First-principles data

At the GGA-PBE level, a neutral In-on-Ga antisite (site 1 of 2) in monoclinic In$_{2}$GaAlN$_{4}$ (No. 8) (32-atom cell, from the pure elements) shows a formation energy of 0.9 eV.